Calculated properties

Task: estimate the r2SCAN meta-GGA result for Ta5Mo4Mn in #123.
Answer: E_form -0.16 eV/atom

Q: What does r²SCAN+U shifted to the HSE06 gap give for GdVO3 in #2?
A: The refractive index at 589 nm at 66° to the c axis is 2.08, the RI at 589 nm (vibration direction 28° from a) is 2.19 and the refractive index n at 24° from [010] (λ = 589 nm) is 2.21.

Q: What does HSE06 hybrid DFT give for Na4AgTeO6 in C2/c?
A: The calculated E_g is 1.96 eV.

Task: estimate the r2SCAN meta-GGA result for LaMgNiSn2 in #129.
Answer: plasma energy ħω_p 3.53 eV, v_F,rms 5.52 ×10⁵ m/s, bulk resistivity × electron mean free path 24.0 ×10⁻¹⁶ Ω m², minimum unscreened plasma frequency 1.80 eV, ħω_p (max) 4.13 eV and ρλ product along the best axis 18.0 ×10⁻¹⁶ Ω m²

Task: estimate the r²SCAN+rVV10 result for KSrInTe3 in #63.
Answer: mean atomic volume 37.5 Å³/atom

Task: estimate the r2SCAN meta-GGA result for YbAgSn in #187.
Answer: ε_1 at 633 nm 2.3 and dielectric loss factor ε″ at 633 nm wavelength 25

Task: estimate the r2SCAN meta-GGA result for GaZr6N4 in #63.
Answer: plasma energy ħω_p 3.51 eV, v_F,rms 3.93 ×10⁵ m/s, bulk resistivity × electron mean free path 17.2 ×10⁻¹⁶ Ω m², minimum unscreened plasma frequency 2.59 eV, ħω_p (max) 4.15 eV and ρλ product along the best axis 12.7 ×10⁻¹⁶ Ω m²

Q: What does r2SCAN meta-GGA give for CsReO2Cl4 in #14?
A: The number of 5p electrons per cesium atom in filled states is 6.0, the Cs 5p-band center vs. VBM (occupied states) is -5.88 eV, the number of 5d electrons per rhenium atom in filled states is 4.1, the Re 5d-band center vs. VBM (occupied states) is -4.95 eV, the number of 2p electrons per oxygen atom in filled states is 4.4 and the O 2p-band center vs. VBM (occupied states) is -3.58 eV.

Task: estimate the r²SCAN shifted to the HSE06 gap result for CdBeS2 in #115.
Answer: static index of refraction (electronic only) 2.29, electronic part of the relative permittivity (ε_el) 5.24, optical constant n at 589 nm 2.38, Δn(λ → ∞) 0.090, double refraction for 589 nm light 0.098 and Abbe number V_d 19

Task: estimate the r2SCAN meta-GGA result for V6CS2 in C2/m.
Answer: plasma energy ħω_p 3.21 eV, v_F,rms 2.71 ×10⁵ m/s, bulk resistivity × electron mean free path 13.9 ×10⁻¹⁶ Ω m², minimum unscreened plasma frequency 2.75 eV, ħω_p (max) 3.66 eV and ρλ product along the best axis 10.3 ×10⁻¹⁶ Ω m²

Q: What does r²SCAN+U+rVV10 shifted to the HSE06 gap give for Al2TiBr8 in #15?
A: The direct absorption onset at α = 1 μm⁻¹ is 4.28 eV, the calculated blueshift of the absorption onset from the bandgap is 1.30 eV, the direct absorption onset at α = 10 μm⁻¹ is 5.72 eV, the direct optical absorption coefficient α at λ = 589 nm is 0.00 per μm and the maximum theoretical PV efficiency for a 0.5-micrometer-thick absorber (direct absorption only) is 0.2 %.

Task: estimate the r2SCAN meta-GGA result for Mn2Co3Ge in #164.
Answer: plasma energy ħω_p 2.91 eV, v_F,rms 2.90 ×10⁵ m/s, bulk resistivity × electron mean free path 19.2 ×10⁻¹⁶ Ω m², minimum unscreened plasma frequency 2.83 eV, ħω_p (max) 3.07 eV and ρλ product along the best axis 17.8 ×10⁻¹⁶ Ω m²